Calculated properties

mBEEF predicts that In<sub>2</sub>Y<sub>7</sub>Se<sub>3</sub> in #12 has a mean density of states in a window of roughly ±0.4 eV centred on E<sub>F</sub> of 0.761 states/eV per atom.

r2SCAN+rVV10 predicts that Co<sub>2</sub>Y<sub>2</sub>Mg<sub>3</sub> in #65 has a mean density of states in a window of roughly ±0.4 eV centred on E<sub>F</sub> of 0.766 states/eV per atom.

r²SCAN gives a Sc dopant on a Zr site (Sc<sub>Zr</sub>) in Ir<sub>6</sub>Zr<sub>2</sub>B in #123 (1 out of 8) a mean density of states in a window of roughly ±0.4 eV centred on E<sub>F</sub> of 0.364 states/eV per atom.

r2SCAN+D3(BJ)-ATM predicts that MoNb<sub>2</sub>Ta<sub>2</sub>Se<sub>10</sub> in #160 has a mean density of states in a window of roughly ±0.4 eV centred on E<sub>F</sub> of 0.554 states/eV per atom.

GGA-PBEsol predicts that Ta4Ir4Al7Pb in Fmm2 (close pair) has a mean density of states in a window of roughly ±0.4 eV centred on E<sub>F</sub> of 0.364 states/eV per atom.

r2SCAN+rVV10 predicts that AlCo<sub>3</sub>Zr<sub>2</sub> in #194 has a mean density of states in a window of roughly ±0.4 eV centred on E<sub>F</sub> of 0.861 states/eV per atom.

GGA-PBEsol gives a neutral Ge monovacancy (V<sub>Ge</sub>) (site 3 of 3) in Rh<sub>5</sub>Ge<sub>7</sub> in #107 (36-atom simulation cell) a mean density of states in a window of roughly ±0.4 eV centred on E<sub>F</sub> of 0.445 states/eV per atom.

GGA-PBEsol predicts that N substituting for C (site 4 of 4) in Ti2TaNbC4 in Pmm2 (1 in 16) has a mean density of states in a window of roughly ±0.4 eV centred on E<sub>F</sub> of 0.296 states/eV per atom.

r2SCAN+SOC gives a Sn dopant on a Si site (Sn<sub>Si</sub>) in magnesium silicide (Mg<sub>2</sub>Si) in #62 (1 out of 16) a mean density of states in a window of roughly ±0.4 eV centred on E<sub>F</sub> of 0.174 states/eV per atom.

GGA-PBEsol gives a neutral N-on-Si antisite in Ti4AuSiN2 in P-6m2 (32-atom cell) a mean density of states in a window of roughly ±0.4 eV centred on E<sub>F</sub> of 0.481 states/eV per atom.

r2SCAN+SOC gives an In dopant on a Ga site (In<sub>Ga</sub>) in GaHf<sub>2</sub>C in #194 (1 out of 8) a mean density of states in a window of roughly ±0.4 eV centred on E<sub>F</sub> of 0.282 states/eV per atom.

r²SCAN gives Al<sub>2</sub>Ti<sub>5</sub>C<sub>2</sub>N in #166 a mean density of states in a window of roughly ±0.4 eV centred on E<sub>F</sub> of 0.373 states/eV per atom.

GGA-PBEsol predicts that Co2AlGe2 in C2/m has a mean density of states in a window of roughly ±0.4 eV centred on E<sub>F</sub> of 0.443 states/eV per atom.

rMS-RPBEl predicts that a neutral missing Ge atom in LaAgAl₄Ge₂ in R3̄m (32 atoms/cell) has a mean density of states in a window of roughly ±0.4 eV centred on E<sub>F</sub> of 0.281 states/eV per atom.

GGA-PBEsol predicts that a neutral Pd monovacancy (V<sub>Pd</sub>) in NiPdLaSb<sub>2</sub> in #129 (30-atom simulation cell) has a mean density of states in a window of roughly ±0.4 eV centred on E<sub>F</sub> of 0.449 states/eV per atom.

r2SCAN+rVV10 gives a Ga dopant on a Zn site (Ga<sub>Zn</sub>) in ZnNi<sub>9</sub>Sb<sub>2</sub> in #123 (1 out of 4) a mean density of states in a window of roughly ±0.4 eV centred on E<sub>F</sub> of 0.601 states/eV per atom, a spin polarization near E<sub>F</sub> of -16.30 %, a total magnetic moment per cell of 3.053 μ_B and a largest on-site spin moment of 0.418 μ_B.

rVV10+SOC predicts that 4Hb-tantalum disulfide in #194 has a mean density of states in a window of roughly ±0.4 eV centred on E<sub>F</sub> of 0.541 states/eV per atom.

r2SCAN+D3(BJ) gives a Ge dopant on an O site (Ge<sub>O</sub>) (site 2 of 2) in paramelaconite (Cu<sub>4</sub>O<sub>3</sub>) (doped with 16.7% germanium) a mean density of states in a window of roughly ±0.4 eV centred on E<sub>F</sub> of 0.278 states/eV per atom, a spin polarization near E<sub>F</sub> of -29.05 %, a total magnetic moment per cell of 1.459 μ_B and a largest on-site spin moment of 0.505 μ_B.

r²SCAN gives a neutral Se interstitial in Ta3MoS6Se2 in Imm2 (24-atom cell) a mean density of states in a window of roughly ±0.4 eV centred on E<sub>F</sub> of 0.317 states/eV per atom.

r²SCAN predicts that neutral Ta on the Ni site (Ta<sub>Ni</sub>) in NiCo<sub>2</sub>Ta in #123 (32-atom simulation cell) has a mean density of states in a window of roughly ±0.4 eV centred on E<sub>F</sub> of 0.481 states/eV per atom, a spin polarization near E<sub>F</sub> of -31.89 %, a total magnetic moment per cell of 9.528 μ_B and a largest on-site spin moment of 0.765 μ_B.

r2SCAN+rVV10+SOC predicts that Rh<sub>3</sub>YP in #107 (remark: doubtful: the average over energy may be far from the value at the Fermi level itself, and can even change the other way) has a mean density of states in a window of roughly ±0.4 eV centred on E<sub>F</sub> of 0.576 states/eV per atom.

HSE gives W<sub>2</sub>NbTaSe<sub>8</sub> in #156 a mean density of states in a window of roughly ±0.4 eV centred on E<sub>F</sub> of 0.308 states/eV per atom.

r²SCAN gives a neutral Pt vacancy (next to 4 Ge) in NbPtGe in P21/m (36-atom cell) a mean density of states in a window of roughly ±0.4 eV centred on E<sub>F</sub> of 0.538 states/eV per atom.

vdW-DF2 predicts that TaZr<sub>4</sub>Hf<sub>3</sub>N<sub>8</sub> in #166 has a mean density of states in a window of roughly ±0.4 eV centred on E<sub>F</sub> of 0.333 states/eV per atom.